{"formula": "In2SiGeO7", "sg": "Cm", "xc": "TPSS", "remark": "doubtful: it includes the strain energy of another functional's geometry", "energy of mixing from In2Si2O7 and In2Ge2O7 in the C2/m structure [meV/atom]": 5.521}